First-principles data

When α-Cr2O3 (double counting: following, kelvin: 600) is calculated with r²SCAN+DMFT at 600 K, the magnetic-ion character at the poorer band edge in DMFT, set to 0 if gapless or if a wide band determines the gap is 80 %. When NiMg3O4 in Pm-3m, No. 221 (double counting: following, kelvin: 600) is calculated with r²SCAN+DMFT at 600 K, the magnetic-ion character at the poorer band edge in DMFT, set to 0 if gapless or if a wide band determines the gap is 47 %.